DFT results

Formula, System, Theory, Remark, Thermodynamically stable charge state with E_F at the valence band maximum of amorphous Al2O3 [e], Stable charge q with the Fermi energy at the amorphous Al2O3 conduction-band edge [e]
near-interface oxygen vacancy in a-Al2O3/a-SiO2, at a depth of 5.2 Å in amorphous Al2O3 from interface 1, HISS, one site in one model; shallow levels aren't counted; a nearby site is lower; a lower state of another sort isn't counted; includes a wider rearrangement of the stack; a lower structure may be missing, 2, -2